Computed values

Q: What does PET-OMAD-S (machine-learned potential) give for LaAgInGa2 [Imm2]?
A: The wavenumber of the lowest-lying optical phonon at the Brillouin zone centre (negative if imaginary) is 54.35 cm-1.

Task: estimate the PET-MAD-S 1.6 (machine-learned potential) result for ordered Mg0.25Hg0.75Se0.25Te0.75 [R3m, rhombohedral].
Answer: wavenumber of the lowest-lying optical phonon at the Brillouin zone centre (negative if imaginary) 15.92 cm-1

Q: What does r²SCAN+D3(BJ)-ATM give for ScCa2BiO6 [R3]?
A: The wavenumber of the lowest-lying optical phonon at the Brillouin zone centre (negative if imaginary) is 170.1 cm-1, the ε_∞ (isotropic average) is 4.385, the isotropically averaged refractive index n(λ → ∞) is 2.094 and the optical birefringence (extraordinary minus ordinary) is -0.029.

Q: What does rVV10 give for SSe3SnZr [Cm, monoclinic] (remark: doubtful: it relaxed to a cell whose proportions differ from the given one's by over 8%)?
A: The wavenumber of the lowest-lying optical phonon at the Brillouin zone centre (negative if imaginary) is 22.56 cm-1.

Task: estimate the Stillinger-Weber (force field) result for ordered Hg0.25Zn0.75Se0.25Te0.75 [Pmm2, orthorhombic].
Answer: wavenumber of the lowest-lying optical phonon at the Brillouin zone centre (negative if imaginary) 46.54 cm-1

Q: What does r2SCAN give for BiSbSc2Zr2 [I4mm, tetragonal] (on the lattice of Sc2Ti2BiSb)?
A: The wavenumber of the lowest-lying optical phonon at the Brillouin zone centre (negative if imaginary) is 77.44 cm-1.

Q: What does PBEsol give for CSeY2 [P63/mmc, hexagonal]?
A: The wavenumber of the lowest-lying optical phonon at the Brillouin zone centre (negative if imaginary) is 68.25 cm-1.

Task: estimate the PBEsol result for antifluorite dipotassium sulfide (+2% uniaxial strain along [111]).
Answer: wavenumber of the lowest-lying optical phonon at the Brillouin zone centre (negative if imaginary) 124.9 cm-1, lattice thermal conductivity at 300 K, averaged over x, y and z 3.323 W/mK, κ_L perpendicular to c at 300 K 3.401 W/mK, c-axis lattice thermal conductivity at 300 K 3.167 W/mK and lattice thermal conductivity (κ_xx + κ_yy + κ_zz)/3 at 300 K with one isotope per element 3.345 W/mK